DFT results

With r2SCAN+rVV10, we obtain for SiH2(NEt2)2 adsorbed on hydroxylated monoclinic HfO2(-111), with 2.3 terminal OH, 2.3 bridging OH and 2.3 H2O per nm² (coverage 0.57 per nm², intact) a shortest H_ads–Hf_surf bond distance of 2.23 angstrom, a largest Δd(Si-H) on adsorption of 0.014 angstrom and a largest Δd(Si-N) on adsorption of -0.012 angstrom.